Relaxed structures from a DFT study of Mg on Si's site at the C core of the basal 90° Shockley partial in SiC (P63mc)

They can include metastable forms and reference structures, such as a clean host or a free molecule. Learned potentials proposed many of the starting structures, and made any amorphous part.

The defect in the dipole's cell (C448MgSi447, charge -2), relaxed in r2SCAN:
896
Lattice="19.5304 -20.1947 -1.4829 17.7455 20.1947 1.5496 0 0 12.3107" pbc="T T T"
C 7.013 -2.981 -0.077
Si 5.34 -2.249 -0.097
C 19.104 -17.97 -0.034
Si 20.907 -17.347 -0.033
C 20.985 -15.451 -0.009
C 15.69 -15.425 -0.015
Si 17.465 -14.802 -0.009
Si 22.782 -14.83 -0.001
C 17.5 -12.909 0.013
C 22.816 -12.921 0.023
Si 15.737 -12.275 0.014
Si 21.044 -12.287 0.021
Si 26.391 -12.311 0.046
C 10.429 -10.421 0.024
C 15.736 -10.398 0.032
C 21.052 -10.391 0.04
Si 13.962 -9.777 0.033
Si 19.272 -9.76 0.04
Si 24.619 -9.746 0.049
C 8.647 -7.959 0.007
Si 10.419 -7.355 0.039
C 31.813 -5.313 0.027
Si 6.939 -4.85 -0.029
Si 28.179 -4.573 0.035
C 33.735 -2.81 -0.007
C 28.17 -2.599 0
Si 31.968 -2.148 -0.023
C 26.398 -10.389 0.052
C 13.94 -7.901 0.051
C 19.25 -7.864 0.059
C 24.615 -7.827 0.064
C 29.973 -7.818 0.051
Si 15.694 -7.258 0.058
Si 21.021 -7.23 0.065
Si 26.399 -7.175 0.066
C 10.41 -5.516 0.061
C 15.646 -5.382 0.08
C 20.968 -5.339 0.086
C 26.383 -5.253 0.08
Si 12.133 -4.808 0.082
Si 17.389 -4.727 0.087
Si 22.736 -4.692 0.094
C 12.081 -2.94 0.127
C 17.285 -2.839 0.109
C 22.622 -2.799 0.123
Si 15.483 -2.218 0.121
Si 20.792 -2.188 0.117
Si 26.225 -2.075 0.131
C 15.297 -0.334 0.125
C 20.582 -0.305 0.135
Si 18.771 0.32 0.124
Si 10.309 -2.383 0.152
Si 13.45 0.261 0.2
Si 24.047 0.368 0.194
C 9.839 -0.63 0.345
C 25.843 -0.22 0.3
C 8.333 -0.563 1.121
C 29.622 -0.194 1.302
Si 7.899 -2.384 1.449
C 2.93 -0.319 1.415
Si 4.774 0.289 1.373
Si 31.413 0.387 1.424
C 4.942 2.183 1.435
Si 6.796 2.754 1.447
Si 18.248 -17.333 1.507
C 23.659 -15.471 1.534
C 18.329 -15.441 1.527
Si 14.835 -14.777 1.527
Si 20.114 -14.813 1.533
C 14.858 -12.895 1.549
Si 7.767 -7.351 1.539
C 7.778 -5.503 1.523
C 4.435 -2.878 1.452
C 30.999 -2.756 1.529
Si 2.717 -2.213 1.454
Si 34.671 -2.184 1.525
Si 29.209 -2.05 1.499
C 34.879 -0.291 1.488
Si 36.686 0.333 1.501
C 31.588 2.275 1.497
Si 33.362 2.882 1.511
Si 28.167 3.019 1.524
C 6.824 4.677 1.498
C 28.18 4.866 1.54
Si 29.95 5.45 1.538
C 12.208 9.788 1.549
Si 10.43 10.443 1.543
Si 15.776 10.409 1.55
C 15.8 12.312 1.53
C 21.099 12.281 1.535
Si 17.585 12.932 1.528
Si 22.873 12.887 1.537
Si 12.242 12.978 1.528
C 17.644 14.825 1.507
C 22.909 14.761 1.514
Si 14.1 15.487 1.503
Si 19.437 15.452 1.503
C 19.552 17.348 1.473
Si 17.812 17.996 1.472
C 20.152 -12.913 1.555
C 25.49 -12.942 1.578
Si 13.092 -12.271 1.55
Si 18.385 -12.283 1.556
Si 23.716 -12.296 1.568
C 13.088 -10.408 1.567
C 18.388 -10.395 1.575
C 23.725 -10.387 1.584
Si 11.313 -9.806 1.566
Si 16.613 -9.764 1.575
Si 21.943 -9.755 1.583
Si 27.291 -9.743 1.594
C 11.301 -7.95 1.577
C 16.588 -7.877 1.595
C 21.928 -7.85 1.601
C 27.296 -7.813 1.601
Si 13.05 -7.29 1.593
Si 18.349 -7.242 1.601
Si 23.706 -7.208 1.606
Si 29.08 -7.167 1.589
C 13.016 -5.423 1.619
C 18.295 -5.357 1.623
C 23.665 -5.309 1.626
C 29.092 -5.231 1.576
Si 9.541 -4.909 1.602
Si 14.754 -4.754 1.626
Si 20.051 -4.714 1.629
Si 30.925 -4.657 1.563
Si 25.444 -4.644 1.63
C 15.938 2.201 1.644
C 21.25 2.228 1.644
C 10.488 2.296 1.603
C 26.432 2.388 1.637
Si 12.268 2.785 1.625
Si 17.694 2.833 1.636
Si 22.986 2.875 1.644
C 12.255 4.709 1.596
C 17.616 4.726 1.608
C 22.922 4.758 1.609
Si 8.633 5.3 1.559
Si 14.022 5.342 1.599
Si 19.377 5.362 1.605
Si 24.663 5.429 1.595
C 8.635 7.237 1.554
C 13.999 7.254 1.576
C 19.34 7.256 1.582
C 24.643 7.297 1.577
C 29.955 7.318 1.558
Si 12.206 7.87 1.567
Si 17.558 7.878 1.577
Si 22.868 7.892 1.579
Si 28.18 7.92 1.562
C 17.55 9.771 1.556
C 22.856 9.762 1.563
Si 21.089 10.396 1.556
Si 26.397 10.378 1.566
C 9.554 -3.092 1.668
C 14.669 -2.885 1.656
C 19.938 -2.822 1.653
C 25.352 -2.745 1.667
Si 12.885 -2.245 1.671
Si 18.124 -2.202 1.652
Si 23.486 -2.157 1.667
C 12.765 -0.433 1.726
C 17.932 -0.318 1.665
C 23.222 -0.279 1.719
Si 16.108 0.303 1.674
Si 21.419 0.337 1.68
Si 26.625 0.543 1.881
Mg 10.716 0.226 1.967
Si 7.562 0.19 2.782
Si 28.834 0.548 2.805
C 5.623 -0.363 2.881
C 19.104 -17.97 3.043
Si 20.906 -17.348 3.044
Si 6.935 -4.856 3.047
C 7.005 -2.991 3.001
Si 5.338 -2.25 2.979
C 32.238 -0.262 2.976
Si 2.078 0.319 2.961
Si 34.038 0.349 3.022
C 7.698 2.104 2.983
C 2.243 2.212 2.984
C 34.206 2.239 3.048
C 29.01 2.394 3.041
Si 4.065 2.821 2.98
Si 30.769 2.943 3.044
Si 5.938 5.329 3.037
C 14.976 14.843 3.045
C 20.288 14.805 3.046
Si 22.073 15.423 3.044
Si 16.78 15.466 3.041
C 16.894 17.364 3.016
C 20.985 -15.451 3.068
C 15.69 -15.425 3.063
Si 17.465 -14.802 3.069
Si 22.781 -14.83 3.075
C 17.5 -12.909 3.09
C 22.815 -12.921 3.101
Si 15.737 -12.275 3.091
Si 21.044 -12.287 3.099
Si 26.389 -12.31 3.125
C 10.428 -10.42 3.101
C 15.736 -10.398 3.11
C 21.052 -10.391 3.117
C 26.398 -10.389 3.129
Si 13.961 -9.776 3.11
Si 19.272 -9.76 3.118
Si 24.619 -9.746 3.127
C 8.646 -7.959 3.085
C 13.94 -7.901 3.128
C 19.25 -7.864 3.137
C 24.615 -7.827 3.142
C 29.973 -7.818 3.129
Si 10.418 -7.354 3.115
Si 15.694 -7.257 3.138
Si 21.021 -7.23 3.143
Si 26.399 -7.175 3.143
C 10.406 -5.514 3.14
C 31.813 -5.313 3.104
Si 28.179 -4.573 3.113
C 33.735 -2.81 3.07
C 28.17 -2.599 3.078
Si 31.969 -2.149 3.054
Si 9.561 2.719 3.106
C 9.519 4.669 3.13
C 14.937 4.713 3.144
C 20.276 4.736 3.149
C 25.547 4.829 3.135
C 30.813 4.815 3.071
Si 11.32 5.304 3.124
Si 16.706 5.35 3.142
Si 22.029 5.379 3.144
Si 27.301 5.465 3.09
C 11.312 7.236 3.108
C 16.673 7.253 3.119
C 21.996 7.264 3.121
C 27.295 7.323 3.099
Si 9.531 7.871 3.095
Si 14.886 7.876 3.112
Si 20.219 7.881 3.118
Si 25.519 7.91 3.112
C 9.537 9.799 3.083
C 14.883 9.778 3.093
C 20.207 9.765 3.098
C 25.51 9.767 3.106
Si 13.105 10.42 3.086
Si 18.438 10.403 3.092
Si 23.737 10.384 3.099
C 13.127 12.334 3.069
C 18.457 12.299 3.07
C 23.738 12.254 3.081
Si 14.921 12.946 3.065
Si 20.235 12.918 3.069
C 15.645 -5.381 3.163
C 20.968 -5.339 3.164
C 26.383 -5.253 3.158
Si 12.124 -4.797 3.158
Si 17.389 -4.727 3.167
Si 22.736 -4.692 3.172
C 12.059 -2.916 3.202
C 17.283 -2.838 3.192
C 22.622 -2.799 3.202
Si 15.48 -2.216 3.194
Si 20.792 -2.187 3.195
Si 26.225 -2.075 3.209
C 15.293 -0.332 3.239
C 20.582 -0.304 3.215
Si 13.44 0.264 3.234
Si 18.771 0.321 3.204
C 13.237 2.172 3.182
C 18.606 2.214 3.18
C 23.868 2.258 3.189
Si 15.004 2.812 3.173
Si 20.354 2.849 3.177
Si 25.57 2.968 3.174
Si 10.277 -2.367 3.251
Si 24.048 0.368 3.272
C 25.843 -0.22 3.377
C 9.738 -0.62 3.689
C 8.234 -0.602 4.277
C 29.623 -0.194 4.379
Si 4.768 0.285 4.444
C 4.433 -2.881 4.531
Si 2.715 -2.215 4.531
C 2.928 -0.32 4.493
Si 31.413 0.387 4.501
C 4.941 2.181 4.513
Si 6.793 2.759 4.52
C 19.553 17.348 4.549
Si 17.813 17.996 4.549
C 18.005 19.891 4.522
Si 18.248 -17.333 4.584
C 23.657 -15.471 4.611
C 18.329 -15.441 4.605
Si 14.835 -14.777 4.605
Si 20.113 -14.813 4.61
C 14.858 -12.895 4.627
C 20.152 -12.913 4.633
Si 13.092 -12.272 4.628
Si 18.384 -12.283 4.633
Si 23.714 -12.296 4.646
C 13.088 -10.408 4.645
Si 11.312 -9.806 4.643
Si 7.763 -7.356 4.617
C 7.768 -5.51 4.604
Si 30.925 -4.657 4.64
C 30.999 -2.756 4.607
Si 7.859 -2.422 4.554
Si 34.671 -2.184 4.602
Si 29.21 -2.05 4.577
C 34.879 -0.291 4.566
Si 36.686 0.333 4.578
C 31.588 2.275 4.575
Si 33.362 2.882 4.588
Si 28.167 3.019 4.602
C 6.821 4.679 4.577
C 28.18 4.866 4.618
Si 8.627 5.301 4.641
Si 29.949 5.45 4.616
C 8.633 7.237 4.637
C 29.955 7.317 4.636
Si 12.203 7.867 4.645
Si 28.18 7.92 4.64
C 12.207 9.786 4.628
C 17.551 9.771 4.634
C 22.855 9.761 4.64
Si 10.43 10.443 4.621
Si 15.776 10.409 4.628
Si 21.088 10.395 4.634
Si 26.397 10.378 4.644
C 15.8 12.312 4.608
C 21.098 12.28 4.613
Si 17.585 12.932 4.605
Si 22.871 12.885 4.615
Si 12.243 12.978 4.605
C 17.644 14.824 4.584
C 22.905 14.757 4.592
Si 14.1 15.487 4.58
Si 19.437 15.452 4.58
C 25.487 -12.942 4.656
C 18.388 -10.395 4.652
C 23.725 -10.387 4.661
Si 16.613 -9.764 4.653
Si 21.942 -9.755 4.661
Si 27.292 -9.744 4.672
C 11.301 -7.949 4.654
C 16.588 -7.878 4.673
C 21.928 -7.85 4.679
C 27.296 -7.814 4.679
Si 13.049 -7.29 4.667
Si 18.35 -7.242 4.679
Si 23.706 -7.209 4.684
Si 29.08 -7.167 4.666
C 13.012 -5.42 4.692
C 18.295 -5.356 4.701
C 23.665 -5.309 4.704
C 29.093 -5.231 4.654
Si 9.533 -4.927 4.684
Si 14.744 -4.746 4.701
Si 20.052 -4.713 4.707
Si 25.445 -4.644 4.708
C 14.644 -2.857 4.731
C 19.937 -2.822 4.732
C 25.352 -2.745 4.745
Si 12.848 -2.247 4.743
Si 18.124 -2.2 4.731
Si 23.486 -2.157 4.745
C 17.936 -0.315 4.75
C 10.512 2.102 4.721
C 15.938 2.204 4.722
C 21.251 2.228 4.722
C 26.432 2.388 4.715
Si 12.3 2.764 4.71
Si 17.696 2.835 4.714
Si 22.986 2.875 4.721
C 12.237 4.679 4.675
C 17.616 4.727 4.687
C 22.922 4.758 4.687
Si 14.017 5.33 4.674
Si 19.377 5.363 4.683
Si 24.663 5.429 4.673
C 13.993 7.244 4.653
C 19.34 7.257 4.66
C 24.643 7.297 4.655
Si 17.558 7.878 4.655
Si 22.868 7.891 4.656
C 9.529 -3.117 4.757
C 12.568 -0.369 4.817
C 23.222 -0.279 4.797
Si 16.116 0.309 4.758
Si 21.419 0.337 4.758
Si 10.669 0.184 4.968
Si 26.625 0.543 4.959
Si 7.47 0.184 5.853
Si 28.834 0.548 5.883
C 5.598 -0.367 5.971
Si 2.075 0.319 6.039
C 19.103 -17.97 6.121
Si 20.905 -17.347 6.122
C 20.984 -15.451 6.146
C 15.69 -15.425 6.14
Si 17.465 -14.802 6.147
Si 6.929 -4.866 6.133
C 6.987 -3.006 6.099
C 33.736 -2.81 6.148
Si 5.324 -2.26 6.065
Si 31.969 -2.149 6.132
C 32.238 -0.262 6.054
Si 34.038 0.349 6.099
C 7.682 2.098 6.057
C 2.241 2.212 6.062
C 34.206 2.239 6.125
C 29.01 2.394 6.119
Si 4.063 2.822 6.057
Si 30.769 2.943 6.121
C 30.814 4.815 6.149
Si 5.934 5.33 6.114
C 13.127 12.333 6.147
C 18.456 12.298 6.148
Si 14.92 12.946 6.143
Si 20.234 12.917 6.147
C 14.975 14.843 6.123
C 20.287 14.804 6.125
Si 22.071 15.42 6.122
Si 16.78 15.466 6.119
C 16.894 17.363 6.093
Si 22.78 -14.829 6.153
C 17.5 -12.909 6.168
C 22.814 -12.921 6.178
Si 15.737 -12.275 6.169
Si 21.043 -12.287 6.176
Si 26.39 -12.314 6.201
C 10.429 -10.421 6.179
C 15.735 -10.398 6.187
C 21.052 -10.391 6.195
C 26.399 -10.391 6.207
Si 13.961 -9.776 6.187
Si 19.272 -9.76 6.195
Si 24.62 -9.747 6.204
C 8.646 -7.96 6.163
C 13.939 -7.9 6.204
C 19.25 -7.864 6.215
C 24.615 -7.828 6.219
C 29.974 -7.818 6.206
Si 10.42 -7.359 6.194
Si 15.693 -7.255 6.213
Si 21.021 -7.23 6.221
Si 26.399 -7.175 6.221
C 10.41 -5.518 6.219
C 15.642 -5.374 6.237
C 20.969 -5.339 6.242
C 26.384 -5.253 6.235
C 31.813 -5.313 6.182
Si 12.13 -4.809 6.235
Si 17.387 -4.725 6.243
Si 22.736 -4.692 6.249
Si 28.179 -4.573 6.191
C 28.17 -2.599 6.156
Si 9.548 2.689 6.211
C 9.525 4.634 6.195
C 14.935 4.712 6.222
C 20.277 4.736 6.227
C 25.547 4.829 6.213
Si 11.319 5.295 6.204
Si 16.706 5.351 6.219
Si 22.03 5.379 6.222
Si 27.301 5.464 6.168
C 11.31 7.226 6.185
C 16.672 7.253 6.197
C 21.996 7.264 6.199
C 27.295 7.323 6.177
Si 9.53 7.871 6.172
Si 14.883 7.872 6.19
Si 20.219 7.881 6.196
Si 25.52 7.91 6.19
C 9.538 9.798 6.161
C 14.883 9.775 6.17
C 20.207 9.764 6.176
C 25.51 9.767 6.184
Si 13.105 10.419 6.164
Si 18.438 10.402 6.17
Si 23.736 10.382 6.177
C 23.735 12.25 6.159
C 12.07 -2.926 6.28
C 17.275 -2.835 6.266
C 22.623 -2.799 6.279
Si 10.298 -2.396 6.304
Si 15.471 -2.215 6.271
Si 20.792 -2.187 6.273
Si 26.226 -2.075 6.286
C 15.254 -0.332 6.299
C 20.584 -0.304 6.294
Si 13.413 0.28 6.333
Si 18.774 0.322 6.283
Si 24.049 0.369 6.349
C 13.245 2.175 6.269
C 18.607 2.215 6.258
C 23.869 2.259 6.267
Si 15.014 2.815 6.255
Si 20.355 2.85 6.255
Si 25.571 2.969 6.252
C 25.844 -0.22 6.455
C 9.871 -0.567 6.644
C 8.286 -0.562 7.291
C 29.623 -0.194 7.457
Si 4.753 0.289 7.53
C 4.426 -2.881 7.614
Si 7.883 -2.398 7.613
Si 2.71 -2.215 7.612
C 2.921 -0.32 7.573
C 34.879 -0.291 7.644
Si 31.413 0.387 7.579
C 4.936 2.183 7.59
Si 6.784 2.763 7.6
C 19.551 17.347 7.628
Si 17.811 17.996 7.627
C 18.004 19.891 7.6
Si 18.248 -17.333 7.662
C 23.656 -15.47 7.688
C 18.329 -15.441 7.682
Si 14.835 -14.777 7.683
Si 20.113 -14.813 7.688
C 14.858 -12.896 7.704
C 20.152 -12.913 7.711
C 25.487 -12.941 7.732
Si 13.092 -12.272 7.705
Si 18.384 -12.283 7.711
Si 23.714 -12.296 7.723
C 13.089 -10.409 7.722
C 18.388 -10.395 7.73
C 23.725 -10.387 7.739
Si 11.313 -9.809 7.72
Si 16.612 -9.763 7.73
Si 21.942 -9.754 7.738
Si 27.292 -9.744 7.749
C 11.303 -7.954 7.731
C 16.587 -7.876 7.749
Si 7.767 -7.355 7.697
Si 13.051 -7.293 7.745
Si 29.08 -7.167 7.744
C 7.777 -5.506 7.683
C 29.093 -5.231 7.731
Si 30.925 -4.657 7.718
C 30.999 -2.756 7.684
Si 34.67 -2.184 7.68
Si 29.21 -2.05 7.654
Si 36.685 0.333 7.656
C 31.588 2.275 7.652
Si 33.362 2.882 7.666
Si 28.168 3.019 7.68
C 6.819 4.679 7.652
C 28.18 4.866 7.695
Si 8.63 5.288 7.716
Si 29.95 5.45 7.693
C 8.635 7.227 7.709
C 13.992 7.242 7.732
C 19.34 7.256 7.738
C 24.643 7.297 7.733
C 29.955 7.317 7.713
Si 12.203 7.865 7.723
Si 17.557 7.878 7.733
Si 22.868 7.891 7.735
Si 28.18 7.92 7.717
C 12.207 9.784 7.704
C 17.55 9.771 7.712
C 22.855 9.761 7.719
Si 10.431 10.444 7.698
Si 15.776 10.407 7.705
Si 21.087 10.394 7.712
Si 26.397 10.377 7.722
C 15.8 12.311 7.685
C 21.096 12.278 7.691
Si 17.584 12.931 7.683
Si 22.869 12.882 7.693
Si 12.243 12.978 7.683
C 17.643 14.824 7.662
C 22.9 14.753 7.672
Si 14.1 15.487 7.658
Si 19.436 15.451 7.658
C 21.928 -7.85 7.756
C 27.296 -7.813 7.756
Si 18.349 -7.241 7.756
Si 23.706 -7.208 7.761
C 13.015 -5.424 7.77
C 18.294 -5.355 7.777
C 23.666 -5.309 7.781
Si 9.541 -4.918 7.757
Si 14.746 -4.747 7.78
Si 20.051 -4.713 7.784
Si 25.445 -4.644 7.785
C 9.552 -3.092 7.821
C 14.647 -2.858 7.81
C 19.934 -2.821 7.808
C 25.353 -2.745 7.822
Si 12.856 -2.254 7.829
Si 18.12 -2.2 7.806
Si 23.487 -2.157 7.822
C 17.924 -0.316 7.82
Si 16.1 0.308 7.83
Si 21.423 0.338 7.835
C 10.509 2.092 7.805
C 15.939 2.203 7.8
C 21.252 2.229 7.799
C 26.432 2.388 7.793
Si 12.301 2.766 7.798
Si 17.698 2.835 7.792
Si 22.987 2.875 7.799
C 12.236 4.677 7.755
C 17.615 4.726 7.764
C 22.923 4.758 7.765
Si 14.017 5.329 7.755
Si 19.377 5.363 7.761
Si 24.664 5.429 7.751
C 12.578 -0.373 7.908
C 23.225 -0.279 7.874
Si 26.625 0.543 8.037
Si 10.699 0.186 8.065
Si 7.491 0.201 8.913
C 5.609 -0.362 9.04
Si 28.834 0.548 8.96
Si 5.333 -2.255 9.139
C 32.238 -0.262 9.132
Si 2.073 0.32 9.119
C 7.683 2.106 9.13
C 2.24 2.213 9.14
Si 4.061 2.824 9.137
C 19.104 -17.97 9.199
Si 20.906 -17.347 9.201
C 20.985 -15.451 9.224
C 15.69 -15.425 9.218
Si 17.465 -14.802 9.224
Si 22.781 -14.829 9.232
C 17.5 -12.909 9.246
Si 15.737 -12.276 9.246
C 8.647 -7.96 9.241
Si 6.935 -4.855 9.207
C 7.005 -2.986 9.163
C 33.735 -2.81 9.226
C 28.17 -2.599 9.233
Si 31.969 -2.148 9.21
Si 34.037 0.35 9.177
C 34.206 2.239 9.203
C 29.01 2.394 9.197
Si 30.769 2.943 9.199
C 30.814 4.815 9.227
Si 5.933 5.331 9.192
Si 27.301 5.464 9.245
Si 9.53 7.872 9.246
C 9.538 9.799 9.236
C 14.883 9.775 9.247
Si 13.105 10.419 9.24
Si 18.437 10.402 9.247
C 13.127 12.333 9.224
C 18.456 12.298 9.226
C 23.737 12.252 9.237
Si 14.92 12.946 9.22
Si 20.233 12.917 9.225
C 14.975 14.843 9.201
C 20.285 14.804 9.203
Si 22.069 15.419 9.202
Si 16.779 15.466 9.197
C 16.893 17.363 9.171
C 22.815 -12.92 9.256
Si 21.044 -12.287 9.254
Si 26.389 -12.309 9.277
C 10.429 -10.421 9.257
C 15.736 -10.398 9.265
C 21.052 -10.391 9.273
C 26.397 -10.388 9.284
Si 13.962 -9.777 9.265
Si 19.272 -9.76 9.273
Si 24.619 -9.745 9.282
C 13.94 -7.902 9.282
C 19.25 -7.864 9.291
C 24.615 -7.827 9.297
C 29.973 -7.818 9.284
Si 10.421 -7.36 9.269
Si 15.693 -7.256 9.291
Si 21.021 -7.23 9.298
Si 26.399 -7.175 9.299
C 10.413 -5.52 9.29
C 15.643 -5.376 9.314
C 20.968 -5.339 9.318
C 26.383 -5.253 9.313
C 31.813 -5.313 9.26
Si 12.134 -4.814 9.315
Si 17.388 -4.726 9.321
Si 22.736 -4.692 9.326
Si 28.179 -4.573 9.268
C 17.277 -2.836 9.343
Si 20.792 -2.187 9.349
C 13.245 2.172 9.348
C 18.608 2.215 9.334
C 23.869 2.259 9.345
Si 9.55 2.69 9.303
Si 15.014 2.814 9.335
Si 20.356 2.85 9.332
Si 25.571 2.969 9.329
C 9.525 4.636 9.271
C 14.935 4.712 9.3
C 20.277 4.736 9.304
C 25.547 4.829 9.291
Si 11.319 5.296 9.287
Si 16.706 5.351 9.298
Si 22.03 5.379 9.299
C 11.31 7.227 9.263
C 16.672 7.252 9.274
C 21.996 7.264 9.277
C 27.295 7.323 9.255
Si 14.883 7.872 9.268
Si 20.219 7.881 9.273
Si 25.52 7.91 9.268
C 20.207 9.764 9.254
C 25.51 9.767 9.262
Si 23.737 10.383 9.255
C 12.082 -2.934 9.359
C 22.623 -2.799 9.356
Si 10.313 -2.403 9.391
Si 15.474 -2.217 9.354
Si 26.225 -2.075 9.364
C 15.259 -0.333 9.377
C 20.584 -0.304 9.366
Si 13.418 0.275 9.432
Si 18.775 0.322 9.355
Si 24.049 0.369 9.427
C 25.844 -0.22 9.533
C 9.897 -0.566 9.688
C 8.3 -0.561 10.337
C 29.622 -0.194 10.535
C 2.927 -0.319 10.648
Si 4.765 0.291 10.609
Si 18.248 -17.333 10.74
C 4.434 -2.878 10.688
Si 7.904 -2.393 10.685
Si 2.715 -2.213 10.688
Si 29.209 -2.05 10.732
C 34.879 -0.291 10.722
Si 36.685 0.333 10.735
Si 31.413 0.386 10.657
C 4.938 2.185 10.667
C 31.588 2.275 10.73
Si 6.788 2.764 10.682
Si 33.362 2.882 10.744
C 6.82 4.683 10.728
C 17.643 14.824 10.74
C 22.906 14.758 10.748
Si 14.1 15.487 10.736
Si 19.435 15.452 10.737
C 19.549 17.348 10.708
Si 17.81 17.996 10.706
C 18.003 19.892 10.679
C 23.659 -15.471 10.767
C 18.329 -15.441 10.76
Si 14.835 -14.777 10.76
Si 20.114 -14.813 10.766
C 14.858 -12.896 10.782
C 20.152 -12.913 10.789
C 25.49 -12.941 10.811
Si 13.092 -12.272 10.783
Si 18.385 -12.283 10.789
Si 23.716 -12.296 10.801
C 13.088 -10.408 10.8
C 18.388 -10.395 10.807
C 23.725 -10.387 10.817
Si 11.313 -9.807 10.799
Si 16.613 -9.764 10.808
Si 21.943 -9.755 10.816
Si 27.291 -9.743 10.827
C 11.302 -7.951 10.81
C 16.588 -7.878 10.826
C 21.928 -7.85 10.834
C 27.296 -7.813 10.834
Si 7.766 -7.354 10.774
Si 13.051 -7.294 10.824
Si 18.35 -7.242 10.833
Si 23.706 -7.208 10.839
Si 29.08 -7.167 10.822
C 7.776 -5.506 10.757
C 13.017 -5.427 10.849
C 29.092 -5.231 10.809
Si 9.543 -4.925 10.829
Si 30.925 -4.657 10.796
C 30.999 -2.756 10.762
Si 34.67 -2.184 10.759
Si 28.168 3.019 10.757
C 12.236 4.677 10.833
C 17.617 4.727 10.841
C 22.922 4.758 10.843
C 28.18 4.866 10.773
Si 8.626 5.307 10.788
Si 14.016 5.329 10.835
Si 19.378 5.363 10.838
Si 24.663 5.429 10.828
Si 29.95 5.45 10.771
C 8.632 7.241 10.78
C 13.993 7.244 10.81
C 19.34 7.257 10.815
C 24.643 7.297 10.81
C 29.955 7.317 10.791
Si 12.204 7.868 10.8
Si 17.558 7.878 10.81
Si 22.868 7.891 10.812
Si 28.18 7.919 10.795
C 12.208 9.786 10.781
C 17.551 9.771 10.789
C 22.855 9.761 10.796
Si 10.43 10.443 10.775
Si 15.776 10.409 10.782
Si 21.088 10.395 10.789
Si 26.397 10.377 10.8
C 15.8 12.312 10.762
C 21.098 12.28 10.768
Si 17.584 12.932 10.761
Si 22.872 12.885 10.77
Si 12.243 12.978 10.76
C 18.295 -5.357 10.854
C 23.665 -5.309 10.859
Si 14.747 -4.749 10.86
Si 20.052 -4.714 10.862
Si 25.445 -4.644 10.863
C 9.559 -3.116 10.886
C 14.652 -2.862 10.889
C 19.938 -2.822 10.884
C 25.352 -2.745 10.9
Si 12.858 -2.253 10.916
Si 18.125 -2.201 10.883
Si 23.486 -2.157 10.9
C 17.938 -0.317 10.89
Si 16.12 0.306 10.903
Si 21.419 0.337 10.912
C 10.503 2.095 10.881
C 15.942 2.203 10.875
C 21.251 2.228 10.877
C 26.432 2.388 10.87
Si 12.296 2.758 10.881
Si 17.698 2.835 10.869
Si 22.986 2.875 10.877
C 12.581 -0.377 10.991
C 23.222 -0.279 10.952
Si 26.625 0.543 11.115
Si 10.67 0.172 11.177
Si 7.529 0.2 11.999
Si 28.834 0.548 12.038
C 5.619 -0.358 12.116
C 32.237 -0.262 12.21
Si 2.077 0.32 12.196
C 7.693 2.112 12.206
C 2.242 2.213 12.218
Si 4.064 2.822 12.215
C 16.893 17.364 12.25
Si 34.037 0.349 12.255
C 34.206 2.24 12.281
C 29.01 2.394 12.274
Si 30.769 2.943 12.277
C 9.516 4.678 12.327
C 30.814 4.815 12.304
Si 5.938 5.329 12.271
Si 27.301 5.464 12.323
C 11.312 7.238 12.339
C 27.295 7.323 12.332
Si 9.53 7.872 12.324
Si 14.886 7.876 12.345
Si 25.519 7.91 12.345
C 9.537 9.799 12.314
C 14.883 9.778 12.324
C 20.207 9.765 12.332
C 25.51 9.767 12.34
Si 13.105 10.42 12.318
Si 18.438 10.403 12.325
Si 23.737 10.383 12.333
C 13.127 12.334 12.302
C 18.457 12.299 12.303
C 23.737 12.252 12.314
Si 14.92 12.946 12.298
Si 20.235 12.918 12.303
C 14.975 14.843 12.278
C 20.288 14.805 12.28
Si 22.072 15.423 12.279
Si 16.779 15.466 12.275
C 13.247 2.171 12.423
C 18.607 2.214 12.412
C 23.868 2.258 12.422
Si 9.562 2.739 12.381
Si 15.008 2.813 12.411
Si 20.354 2.849 12.41
Si 25.57 2.968 12.407
C 14.939 4.714 12.377
C 20.277 4.736 12.382
C 25.547 4.829 12.368
Si 11.32 5.308 12.363
Si 16.707 5.351 12.374
Si 22.029 5.379 12.377
C 16.673 7.254 12.351
C 21.996 7.264 12.354
Si 20.219 7.881 12.351
C 18.005 19.892 13.755
